DFT results

r²SCAN predicts that Y incorporated on the C sublattice in 4H-silicon carbide (4H polytype, quasi-cubic (k) C site, charge +2, 1 unpaired electron, Y relaxed off the site) has a distance from Y to Si (the 3rd to 4th nearest Si among the neighbors of Y and of its starting site) of 2.67 Å and a stretching force constant between Y and Si (the 3rd to 4th nearest Si among the neighbors of Y and of its starting site) of 8.2 eV/Å².
r²SCAN gives Y on Si's site in diamond cubic Si [Fd-3m] (charge +1, Y relaxed off the site) (remark: rough, as its electronic state depends on the k-points) a distance from Y to Si (the 2 nearest Si among the neighbors of Y and of its starting site) of 2.69 Å and a distance from Y to Si (the 3rd to 4th nearest Si among the neighbors of Y and of its starting site) of 2.85 Å.